orthorhombic Cs₄Na₂Li₂TeSe₃ in Fmm2, no. 42
functional: r²SCAN+D3(BJ)
remark: doubtful: it includes the strain energy of another functional's geometry
E_form: -1.32 eV/atom

monoclinic Hg₂Zn₂TeS₃ in Cm, no. 8
functional: r²SCAN+D4
E_form: -0.53 eV/atom

tetragonal MgBeSn₂As₄ in I4̄, no. 82
functional: PET-OMAD-S (machine-learned potential)
E_form: -0.20 eV/atom

hexagonal Ti₃MgN₂ in P6₃/mmc, no. 194
functional: LDA
E_form: -1.51 eV/atom